{"formula": "Mn₂C(011) slab", "sg": "Pnnm", "xc": "r2SCAN meta-GGA", "surface energy [J/m2]": 1.86}
{"formula": "LiTaNb₂N₄(110) slab", "sg": "Pnnm", "xc": "r2SCAN meta-GGA", "surface energy [J/m2]": 2.41}
{"formula": "Cu(SO₂)₄(AsF₆)₂(010) slab", "sg": "P2₁/c", "xc": "r2SCAN+rVV10", "surface energy [J/m2]": 0.15}
{"formula": "CsRb₂As(331) slab", "sg": "Fm-3m", "xc": "r2SCAN meta-GGA", "remark": "perhaps lowered by a distortion", "surface energy [J/m2]": 0.24}
{"formula": "ZrTi2Mn3", "sg": "R3m", "case": "(11-20) surface", "xc": "r2SCAN meta-GGA", "surface energy [J/m2]": 1.87}
{"formula": "Y₂CrNiSi₄(016) slab", "sg": "Pmmn", "xc": "r2SCAN meta-GGA", "surface energy [J/m2]": 1.46}
{"formula": "rock-salt GeSe", "sg": "Fm-3m", "case": "(110) surface", "xc": "GGA-PBEsol", "remark": "perhaps lowered by a distortion", "surface energy [J/m2]": 0.35}
{"formula": "chalcopyrite ZnGeSb₂(101) slab", "xc": "r2SCAN+rVV10", "remark": "may be polar", "surface energy [J/m2]": 0.76}
{"formula": "Ti2NiB3", "sg": "Cmcm", "case": "(190) surface, no spin", "xc": "r2SCAN meta-GGA", "surface energy [J/m2]": 3.01}
{"formula": "FePd2ZnP", "sg": "P4/nmm", "case": "(001) surface", "xc": "r2SCAN meta-GGA", "surface energy [J/m2]": 1.19}
{"formula": "ScMnSi", "sg": "P-62m", "case": "(21-31) surface", "xc": "r2SCAN meta-GGA", "surface energy [J/m2]": 1.72}
{"formula": "W₄Al(100) slab", "sg": "I4/m", "xc": "r2SCAN meta-GGA", "surface energy [J/m2]": 3.31}
{"formula": "fcc iron(I) hydride(111) slab", "xc": "r2SCAN meta-GGA", "surface energy [J/m2]": 1.42}
{"formula": "ThMn₂Al₃(30-31) slab", "sg": "P6/mmm", "xc": "r2SCAN meta-GGA", "surface energy [J/m2]": 1.63}
{"formula": "AlSiO2N", "sg": "Cc", "case": "(11-2) surface", "xc": "r2SCAN meta-GGA", "surface energy [J/m2]": 1.42}
{"formula": "MnPtO₄(100) slab", "sg": "I4₁md", "xc": "r2SCAN meta-GGA", "surface energy [J/m2]": 1.29}